- rutile TiO₂, chromium at the titanium position, charge 0, spin 1, about C2 symmetry, nucleus: Cr with 6 O at 1.76 to 2.08 Å, part of the defect and with the most spin: PBEsol on HSE06 geometries (remark: not checked against measurements) ⁵³Cr quadrupole coupling constant 25.3 MHz